Within RPBE, the coincidence interface of tetragonal MoSi2(110) with Ta-terminated WC-type TaN(0001) (matched at 4:9 surface cells, rotated by 0.1°, TaN strained by 2.8% and 2.5%) (remark: not checked against measurements; an idealized interface) is found to have a work of cleaving inside the MoSi2, leaving its interfacial layer attached of 3.28 J/m².

the coincidence interface of tetragonal MoSi2(110) with Ru(0001) (7:19 surface unit cells, twist angle 4.2°, in-plane strain in Ru of 1.6% and 1.3%) was studied in RPBE (remark: not checked against measurements; an idealized interface), where its work of cleaving inside the MoSi2, leaving its interfacial layer attached equals 3.24 J/m².

the coincidence interface of tetragonal MoSi2(110) with TiN(001) (matched at 6:12 surface cells, rotated by 1.7°, TiN strained by 2.7% and -3.8%) was studied in r2SCAN+rVV10 (remark: not checked against measurements; an idealized interface; the partner is strained, as a thick film wouldn't be), where its work of cleaving inside the MoSi2, leaving its interfacial layer attached equals 3.78 J/m².